DFT results

the aqueous cleavage of the Si-N bond of Si(NH2)3-N(CH3)SiH3 (a cluster model of SiCN) by HF with H3O⁺, 3 further explicit waters, etchant at 1 mol/L, its parts already together, associative path / ωB97M-V/SMD//B3LYP-D4 (remark: this method missed its lab check; in ωB97M-V/SMD it lies below a neighboring minimum, so is no barrier from that side) / Gibbs energy of the fifth transition state relative to the separated reactants (H transfer, 25 °C): -124.4 kJ/mol